Computed values

compound & space group & system & functional & result \\
\hline
anatase HfO2 & I41/amd & (110) surface, 5.6 Å film & r2SCAN & average nearest-neighbour interatomic distance 1.947 Å; z$_{max}$ − z$_{min}$ of the slab's atomic positions 4.556 Å; shortest interatomic distance 1.928 Å \\
Ge$_{2}$PtS$_{2}$Te$_{2}$ & C2/m & atomically thin sheet, number of layers: 2 & HSE06+D3 & average nearest-neighbour interatomic distance 2.432 Å; height difference Δz between the highest and lowest atoms 14.02 Å; average layer spacing d$_{avg}$ 8.060 Å \\
Co$_{2}$Mn & Cmcm & (010) slab, slab thickness = 12.7 Å & PBEsol & average nearest-neighbour interatomic distance 2.387 Å; z$_{max}$ − z$_{min}$ of the slab's atomic positions 11.24 Å; shortest interatomic distance 2.378 Å \\
Ni$_{2}$CoV$_{2}$Si$_{4}$ & P3m1 & (11$\bar{2}$0) slab, slab thickness = 7.5 Å & r2SCAN & average nearest-neighbour interatomic distance 2.317 Å; z$_{max}$ − z$_{min}$ of the slab's atomic positions 5.890 Å; shortest interatomic distance 2.250 Å \\